First-principles data

AgCaMg3 (space group Cmmm)
functional: r2SCAN
V/N: 24.5 Å³ per atom

Rh5In7 (space group I4mm)
functional: r2SCAN
V/N: 19.7 Å³ per atom